compound	space group	case	theory	result
Cs2AgCeBr6	Fm-3m	-	r2SCAN+U	Ce local moment 1.01 μB
orthorhombic Sr6MgAl2	#71	-	r2SCAN meta-GGA	compression modulus 19 GPa
monoclinic Fr2NaAsO4	#11	-	r2SCAN meta-GGA	computed direct band gap 4.14 eV; computed band-gap energy (incl. SOC) 4.13 eV; computed lowest direct bandgap including spin-orbit interaction 4.13 eV
tetragonal Sc2MgFeC	#123	-	r2SCAN meta-GGA	DOS at E_F 0.32 per eV per atom
tetragonal YIr2Ga2	#139	-	r2SCAN meta-GGA	average Bader charge of Y 1.86 e; average Bader charge of Ir -1.46 e; average Bader charge of Ga 0.52 e
TiCo2Ir	P4/mmm	-	r2SCAN meta-GGA	ΔE_f -0.40 eV per atom
tetragonal LaIr2SnSb	#129	193Ir Mössbauer spectrum	r2SCAN meta-GGA	mean isomer shift δ with respect to metallic iridium -0.35 mm/s
orthorhombic Rb2Mg3SiAs4	#21	-	HSE06 hybrid DFT	computed direct band gap 1.97 eV; computed band-gap energy (incl. SOC) 1.68 eV